Crystal & Case & Method & Remark & Result \\
\hline
amorphous SiO2 surface bearing 1.4 free OH groups per square nanometer & etch step (*O)3Si(OH) + HF(g) + HF(g) → (*O)2SiF(OH) + *OH + HF(g) (HF breaking the Si-O back bond, with a second HF as the proton's relay), reaction site: Si, initial bonds to O: 1.62, 1.64, 1.64 and 1.66 Å, bond broken: 1.66 Å, cell area: 1.45 nm² & r2SCAN+rVV10 & one patch of a glass that a learned potential made; one site of one small amorphous model; other bonds change too; the surface is metastable, as it has a lower form; charges from the smooth valence density & AIM atomic charge of the reacting Si at the TS geometry 3.24 e; AIM atomic charge of the reacting O at the TS geometry -1.55 e \\
amorphous Si3N4 with 4.3 NH2 and 4.3 NH per nm² & reaction N-[C2H6ClSi]* + Hf(NMe2)4 → N-Hf(NMe2)3* + [C2H6ClSi]NMe2 (Hf(NMe2)4 = tetrakis(dimethylamido)hafnium) at a full inhibitor layer of dichlorodimethylsilane (bound by SiMe2Cl2 + H* → SiC2H6Cl* + HCl; 2.6 per nm²), less one molecule per cell,, 1.16 nm² cell & r2SCAN+rVV10 & an unconfirmed saddle; one patch of a glass that a learned potential made; the slab has a lower form & QTAIM charge of the reacting Si atom at the transition state 2.95 e; QTAIM charge of the reacting Hf atom at the transition state 2.43 e \\